Simulation summary

triclinic RbLa3Hf4Sb2Te2O24 in P1 by DFT (r2SCAN) => incompressibility 146 GPa